Calculated properties

At the PET-OMat-S (machine-learned potential) level, Sn$_2$SrZn$_2$ (100) (P2$_1$/m, #11) (18.7 Å slab) shows a surface energy per unit area of 0.5 J/m^2.
According to DFT-r2SCAN, the (100) surface of NbPd2 (I4/mmm) (5.0 Å film) has a surface energy per unit area of 2.3 J/m^2.
According to DFT-PBEsol, the (111) surface of Ti3Sb (Pm-3m) (9.5 Å film) has a surface energy per unit area of 1.4 J/m^2.
According to DFT-HSE06, Fe$_5$Ni$_2$PdPt$_2$ (110) (P4/mmm, #123) (7.4 Å slab) (remark: doubtful: it includes the strain energy of another functional's geometry) has a surface energy per unit area of 1.9 J/m^2.
According to DFT-HSE06, the (110) surface of MgLaAgIn (F-43m) (5.1 Å film) (remark: doubtful: it includes the strain energy of another functional's geometry) has a surface energy per unit area of 0.8 J/m^2.
At the r2SCAN+D3(BJ) level, AuNb (100) (Cmme, #67) (7.2 Å slab) shows a surface energy per unit area of 2.3 J/m^2.
At the DFT-HSE06 level, Ba$_2$CuPPd$_6$ (10$\bar{1}$0) (R$\bar{3}$m, #166) (7.8 Å slab) (remark: doubtful: it includes the strain energy of another functional's geometry) shows a surface energy per unit area of 0.8 J/m^2.
At the PET-OMat-S (machine-learned potential) level, CCoFeGe$_2$La$_2$ (010) (Cm, #8) (8.0 Å slab) shows a surface energy per unit area of 1.4 J/m^2.